Task: estimate the ωB97M-V//ωB97X-D3(BJ) result for gaseous YCp (name: (cyclopentadienyl)yttrium) (remark: a ground state's spin is unsure).
Answer: relative electronic energy of the triplet (singlet = 0) 0.51 eV

Task: estimate the HSE06-D3(BJ)//r²SCAN+rVV10 with a ωB97M-V cluster correction result for the etch step (*O)2SiF2 + COF2(g) → (*O)SiF3 + *OCOF (COF2 breaking the Si-O back bond; once the site has reacted with 1 HF) on noncrystalline SiO₂ surface with 4.1 OH per 100 Å² (Si site with initial bond lengths Si-F 1.57, 1.58 Å and Si-O 1.59, 1.61 Å, breaking the 1.61 Å bond, 1.45 nm² cell) (remark: r2SCAN+rVV10 missed its lab check on barriers; one patch of a glass that a learned potential made; one site of one small amorphous model; the surface is metastable, as it has a lower form).
Answer: ΔE‡ relative to the adsorbed reactants 2.04 eV, transition-state energy relative to the separated reactants 1.52 eV and reverse barrier height 2.05 eV

Q: What does LDA give for the perovskite modification of SrCeO₃ (Pnma structure fully optimized at 0 GPa, pseudocubic axes chosen so that a ≤ b ≤ c) (remark: the same calculation in PBEsol on the r2SCAN+rVV10 structure missed its lab check)?
A: The electronic dielectric constant along a is 5.22, the high-frequency dielectric constant along b is 5.32 and the high-frequency dielectric constant along c is 5.32.

Q: What does rev-vdW-DF2 give for the band of the bend of OH bonded to two Al (mixed with the bend of OH bonded to two Al and Hf; the 3rd highest in wavenumber of 4 such; 5 modes per cell) at the reacting site after the step O-H* + O-HfCl3* → (O)2HfCl2* + HCl (earlier: HfCl4 binds at O-H and loses Cl as HCl) on hydroxylated α-Al₂O₃(0001) with a bridging OH density of 15.3 nm⁻² (simulation cell of 1.4 nm²) (remark: not checked against measurements; the product may have lower forms; less sure, as it couples to atoms that were held)?
A: The integrated IR absorption intensity per cell, polarised along the surface normal is 43 km/mol.

Q: What does LC-ωPBE-D3(BJ)/SMD//B3LYP-D4 give for the aqueous cleavage of the Si-O bond of SiF3-OSi(NH2)3 (a cluster model of silicon oxynitride) by water (helped by H3PO4) (3 further explicit waters, etchant at 1 mol/L, associative path) (remark: this method missed its lab check; in ωB97M-V/SMD it lies below a neighboring minimum, so is no barrier from that side)?
A: The free energy of the third activated complex (H transfer) relative to the sum of the individual reactant free energies at 25 °C is -38.6 kJ mol⁻¹ and the relative Gibbs energy of TS4 (hydrogen transfer, 25 °C, separated reactants taken as zero) is -10.1 kJ mol⁻¹.

Task: estimate the unimolecular rate theory on CCSD(T)//PBE0-D3(BJ) result for gaseous CH3C(CH3)2CH3 (10 Pa in 100 Pa of N2) (remark: the same calculation in ωB97M-V missed its lab check on main-group rates).
Answer: upper-limit log10 k_tot (k_tot in s⁻¹), single-step unimolecular dissociation, all channels, 100 °C -30.5, upper-limit log10 k_tot (k_tot in s⁻¹), single-step unimolecular dissociation, all channels, 200 °C -19.7, upper-limit log10 k_tot (k_tot in s⁻¹), single-step unimolecular dissociation, all channels, 300 °C -12.7, upper-limit log10 k_tot (k_tot in s⁻¹), single-step unimolecular dissociation, all channels, 400 °C -7.7 and conservative (lower-bound) decomposition temperature, total one-step unimolecular rate of 0.01 s⁻¹ 575 °C

Q: What does r²SCAN on HSE06 geometries give for the point defect Cᵢ in zinc-blende Si₀.₅Ge₀.₅ (an ordered alloy, charge +1, spin 1/2, about C2v symmetry, nucleus: Si with 4 Ge at 2.38 to 2.40 Å, 6.94 Å from the atom with the most spin, mean of 4 alike) (remark: sensitive to the k-mesh)?
A: The atomic spin population (Voronoi partitioning) is 0.002 electrons.

Task: estimate the LAK with a full core hole on r²SCAN geometries result for an O atom (neighbours In at 2.08 Å (which has 6 O), In at 2.08 Å (5 O), In at 2.21 Å (6 O)) in amorphous In-Ga-Zn oxide (In:Ga:Zn = 3:1:2) (defect-free, quenched sample 3, rearranged to a lower form, 1 eV broadening, energy scale calibrated to ZnO's measured peak) (remark: not checked against measurements; a learned potential made the glass).
Answer: O K-edge absorption cross section at the 1st of 4 peaks 0.86 Mb, O K-edge XAS peak cross-section (peak 2 of 4) 0.73 Mb, peak absorption cross section σ_peak at the oxygen K edge (3rd peak out of 4) 0.63 Mb and cross section at the 4th of 4 maxima in the O K-edge XANES 0.40 Mb

Q: What does HSE06 give for interstitial-type O defect near the boundary of non-crystalline Al₂O₃ on non-crystalline InGaZnO₄ (0.8 Å into the amorphous InGaZnO4 from interface 1, bonded to 1 O at charge +2, bonded to 1 Al + 1 Ga + 1 Zn at charge -2) (remark: one site in one model; a metastable level; this method missed its lab check; includes rebonding)?
A: The configuration-coordinate difference ΔQ between the +1 and 0 charge states is 11.8 amu^½ Å.

Task: estimate the HSE06 on r²SCAN geometries result for an O atom (bonded to 1 In, 1 Ga and 1 Zn; 2.91 Å from the defect) at interstitial H (charge -1; as H on metal; nearest metals Ga at 1.5 Å, Ga at 2.3 Å, Zn at 2.5 Å, Zn at 3.0 Å and Ga at 3.1 Å) in amorphous oxide with a metal composition of In:Ga:Zn = 1:1:4 (remark: such values missed their lab check; a learned potential made the glass; usually not the lowest form at this charge).
Answer: ¹⁷O QCC (C_Q) 6.04 MHz

Q: What does r²SCAN give for a Ga atom (bonded to 4 O; 3.94 Å from the defect) at interstitial H (charge -1; as H on metal; nearest metals Ga at 1.5 Å, Ga at 2.8 Å, Zn at 3.0 Å, Ga at 3.1 Å and Zn at 3.7 Å) in a-InGaZnO₄ at a low density of 5.24 g/cm³ (remark: not checked against measurements; a learned potential made the glass; usually not the lowest form at this charge; without the cell's charged background, about 0.2 eV higher per unit of positive charge; with the core hole its sign may differ)?
A: The Ga 1s binding energy shift in the initial-state approximation, relative to the Ga mean in the pristine film is -0.01 eV and the defect-induced initial-state shift in the Ga 1s binding energy of the same atom is -0.05 eV.

Task: estimate the PBE0-D3(BJ)//ωB97X-D3(BJ) result for the Ni⁺ + H + 2e⁻ channel of gas-phase NiH electron ionization (remark: not checked against measurements; the double hybrid and the other functionals disagree).
Answer: thermodynamic threshold (T = 0 K) 10.51 eV

Q: What does r²SCAN give for the inversion domain boundary of the type IDB* on (11-20) in AlN (P63mc)?
A: The expansion normal to the fault plane is 0.035 Å.

Task: estimate the LC-ωPBE-D3(BJ)/SMD//B3LYP-D4 result for H₂PO₄⁻-induced splitting of Si(OH)₃-OSiH₃ (SiO₂ model cluster) at its Si–O bond under aqueous conditions (3 additional explicit waters, etchant concentration 1 mol/L, associative mechanism, alternative to the lowest-energy path located) (remark: this method missed its lab check).
Answer: ΔG‡ at 25 °C (maximum rise in G from the reactants or any prior minimum) 60.5 kJ mol⁻¹

Q: What does r²SCAN give for one additional C atom incorporated in an amorphous Ta₄N₅ matrix (mean over cells, at the highest saddle of the easiest endless path) (remark: a learned potential made the glass)?
A: The distance from C to the nearest host atom is 1.46 Å and the coordination number of C is 4.7.

Q: What does PBEsol on rescaled r²SCAN geometries give for a freestanding 1.05 nm thick membrane with (100) surface orientation, made of cubic IrAl (Pm3̄m, cubic) (7-layer slab, Al-terminated on both sides)?
A: The highest atom-resolved magnetic moment is 0.08 μB, the lowest signed atom-resolved magnetic moment (positive along the largest moment) is 0.00 μB and the sum of local magnetic moments per 7-atom cell is 0.29 μB.

Task: estimate the transition-state theory on rev-vdW-DF2//r²SCAN+rVV10 result for trimethylgallium adsorbed on a full inhibitor layer of aniline (bound by aniline → C6H6N* + ½ H2; 2.6 per nm²), less one molecule per cell, on bare Mo(110) surface (supercell area of 1.54 nm²) (remark: not checked against measurements; with estimated vibrations).
Answer: Arrhenius activation energy of molecular desorption at 250 °C 1.64 eV, log10 of the molecular desorption rate constant in s⁻¹ at 150 °C -1.2, log10 of the molecular desorption rate constant in s⁻¹ at 250 °C 2.6 and log10 of the molecular desorption rate constant in s⁻¹ at 350 °C 5.1

Q: What does CCSD(T)//ωB97X-D3(BJ) give for the gas-phase dissociative electron attachment e⁻ + GaHEt → GaH + C2H5⁻ (remark: not checked against measurements)?
A: The thermodynamic threshold (T = 0 K) is 1.47 eV.

Q: What does a mean-field microkinetic model on optB88-vdW//rev-vdW-DF2 (worse than guessing on published processes) give for thermal ALD of CoSi on Co/Si-terminated CoSi(100) using sequential pulses of CpCo(CO)2, SiH₄ and H₂ (doses: 10 Pa for 2 s then 100 Pa for 10 s then 100 Pa for 10 s, with 5 s purges) (remark: this model missed its lab check; growth from the precursor alone may be false; the model has no sink for the precursor's carbon, so any that stays limits growth; no growth of CoSi, with solid SiC favoured; that may be false, as this functional puts deposition too far uphill)?
A: The net Co growth per cycle at 100 °C is 0.00 atoms/nm², the net Si growth per cycle at 100 °C is 0.00 atoms/nm², the net Co growth per cycle at 200 °C is 0.00 atoms/nm² and the net Si growth per cycle at 200 °C is 0.00 atoms/nm².

Task: estimate the PBE0-D3(BJ)//ωB97X-D3(BJ) result for gaseous Al(EtCp)Me (name: (ethylcyclopentadienyl)(methyl)aluminium) (remark: not checked against measurements).
Answer: vertical ionization energy 6.02 eV, adiabatic ionization energy (AIE) 4.90 eV, electron affinity at the fixed neutral geometry 0.19 eV, adiabatic EA (anion rearranges during geometry optimization) 0.92 eV and vertical detachment energy of the rearranged anion 1.85 eV

Task: estimate the r²SCAN result for a Ga atom (bonded to 4 O; 3.92 Å from the defect) at interstitial H (charge -1; as a hydroxyl; nearest metals In at 2.5 Å, In at 2.6 Å, In at 2.6 Å, Ga at 2.9 Å and In at 3.0 Å) in amorphous oxide with a metal composition of In:Ga:Zn = 1:2:1 (remark: such values missed their lab check; a learned potential made the glass; it may ionize in a larger cell; metals trap two of the electrons, and in HSE06 such forms are almost never as stable as charge +1; includes a lasting rearrangement of the glass).
Answer: C_Q (e²qQ/h) of ⁷¹Ga -15.7 MHz and electric-field-gradient (EFG) asymmetry η 0.80

Q: What does LDA give for polar orthorhombic (Pca21) HfO2 with Co on 3.12% of the cation sites and compensating vacancies on 1.56% of the O sites (stress-free, one quasi-random Hf31CoO63 cell, uniform polarization reversal through the tetragonal structure) (remark: not checked against measurements)?
A: The polarization switching barrier is 60.8 meV per formula unit, the relative energy of the reversed state (initial state = 0, dopants not redistributed) is 9.6 meV per formula unit and the P_s along c (ΔP/2) is 52.9 μC cm⁻².

Task: estimate the HSE06 result for F on O's site next to interstitial H in Si2N2O (Cmc21) (charge -1, spin 1/2, about Cs symmetry, nucleus: Si with 1 H at 1.76 Å, 3 N at 1.79 to 1.81 Å, 1 F at 1.90 Å and 1 Si at 2.47 Å, with the most spin, mean of 2 alike) (remark: this charge is never the stable one; the isotropic part lacks core polarization).
Answer: ²⁹Si isotropic hf coupling (A_xx + A_yy + A_zz)/3 -276 MHz and ²⁹Si dipolar hyperfine coupling T (A∥ = a_iso + 2T) -23.8 MHz

Task: estimate the HISS + transition-state theory with r²SCAN prefactors result for interstitial H in non-crystalline Ga-Zn oxide of metal ratio Ga:Zn = 1:5 (model 3 (150 atoms/cell)) (remark: a learned potential made the glass; the activation energy is too high, to judge by measurements).
Answer: Arrhenius E_a of defect diffusivity D, charge +1, 100–400 °C 1.16 eV and log₁₀(D₀ / cm² s⁻¹) for charge state +1, 100–400 °C -1.4

Task: estimate the optB88-vdW//rev-vdW-DF2 result for CHCN adsorbed on the Ni(111) surface (remark: the same calculation in rev-vdW-DF2 missed its lab check).
Answer: ΔE_form with CH₄, NH₃ and H₂ gases as the energy reference 3.41 eV

Q: What does r²SCAN give for an In atom (bonded to 5 O; 3.97 Å from the defect) at an O vacancy (charge 0; the missing O was bonded to 3 In; nearest metals In at 1.7 Å, In at 1.8 Å, In at 2.8 Å, In at 3.3 Å and In at 3.7 Å) in amorphous In-Zn oxide (In:Zn = 2:1) (remark: not checked against measurements; a learned potential made the glass; with the core hole its sign may differ)?
A: The In 1s binding energy shift in the initial-state approximation, relative to the In mean in the pristine film is 0.02 eV and the defect-induced initial-state shift in the In 1s binding energy of the same atom is 0.01 eV.

Task: estimate the RPBE + Boltzmann transport with electron-phonon scattering result for L12 NbRh₃ (remark: the same calculation in r2SCAN missed its lab check).
Answer: phonon-limited electrical resistivity at 295 K 9.61 μΩ·cm and carrier mean free path of the electrons at 295 K, as the ρλ product over the electron-phonon resistivity 9.82 nm

Q: What does HSE06 on r²SCAN geometries give for a Ga atom (bonded to 4 O; 3.82 Å from the defect) at an O vacancy holding one H (charge -1; as H on metal; the missing O was bonded to 2 Ga and 2 Zn; nearest metals Zn at 1.9 Å, Ga at 2.1 Å, Ga at 2.1 Å, Zn at 2.2 Å and Zn at 3.2 Å) in amorphous Ga-Zn oxide (Ga:Zn = 1:1) (remark: such values missed their lab check; a learned potential made the glass; metals trap two of the electrons, and in HSE06 such forms are almost never as stable as charge +1)?
A: The C_Q (e²qQ/h) of ⁷¹Ga is 6.7 MHz.

Task: estimate the ωB97M-V//r²SCAN+rVV10 result for AlCl₃ adsorbed on hydroxylated wurtzite ZnO(101̄0), with 3.0 terminal OH, 3.0 bridging OH and 3.0 H₂O per nm² (molecularly adsorbed at 0.75 per nm²) (remark: not checked against measurements; a bond of the surface opens).
Answer: E_ad referenced to 0.5 Al₂Cl₆ -2.04 eV

Q: What does transition-state theory on r²SCAN+rVV10 give for the reaction O-H* + Ru(EtCp)2 → O-Ru(EtCp)* + EtCpH (Ru(EtCp)2 = bis(ethylcyclopentadienyl)ruthenium) on OH/4H-SiC(0001) (one OH on every first-layer Si) (10 Pa gas pressure, 0.98 nm² cell) (remark: this method missed its lab check on sticking probabilities; a higher saddle may lie on the way; crowded by its periodic images; on the hexagonally stacked one of this polytype's two terraces; the saddle covers only part of the step)?
A: The common logarithm of the net per-site reaction rate in s⁻¹ at 150 °C, competition from other reactions ignored is -26.9, the common logarithm of the net per-site reaction rate in s⁻¹ at 250 °C, competition from other reactions ignored is -22.1, the common logarithm of the net per-site reaction rate in s⁻¹ at 350 °C, competition from other reactions ignored is -18.9 and the common logarithm of the net per-site reaction rate in s⁻¹ at 450 °C, competition from other reactions ignored is -16.6.

Q: What does harmonic transition-state theory on optB88-vdW//rev-vdW-DF2 give for the reaction Ru(cymene)(tmm)* → Ru(cymene)* + tmm* on Ru(0001) precovered with 10.1 H per nm² (1.59 nm² cell, cymene: p-cymene, tmm: trimethylenemethane) (remark: the same calculation in rev-vdW-DF2 missed its lab check on clean surfaces' barriers; the search may have missed a lower arrangement of the layer; the path may rise further; only an estimate, as no saddle converged; may be too fast, as any rise to the separated fragments isn't counted)?
A: The 200 °C forward rate constant, log10(k/s⁻¹) is 11.5, the 300 °C forward rate constant, log10(k/s⁻¹) is 11.7 and the 400 °C forward rate constant, log10(k/s⁻¹) is 11.9.

Task: estimate the HSE06 (relaxed in HSE06) result for nitrogen substituting for oxygen in amorphous indium gallium zinc oxide (In:Ga:Zn = 1:4:1) (on a threefold-coordinated O site with Ga neighbors at 1.88, 1.89 and 2.00 Å in the pristine host) (remark: a learned potential made the glass; not checked against measurements, and a related check on crystals missed; one site in one model; may include the glass's own relaxation; includes a lasting rearrangement of the glass).
Answer: donor ionization energy (0/+) 1.35 eV, (−/+) CTL above the VBM 1.57 eV and (0/+) CTL above the VBM 1.72 eV